Calculated properties

- SiO$_2$(101) (α-cristobalite, 4.9 NH$_2$/nm²), band of the N-H stretch of weakly hydrogen-bonded NH2 bonded to Hf and Si (one mode per cell) at the reacting site after the step N-H* + HfCl4 → N-HfCl3* + HCl, slab model with a cell area of 1.6 nm²: HSE06-D3(BJ) (remark: one of several forms of this termination; the product may have lower forms) avg. bond length (stretching bonds) 1.021 angstrom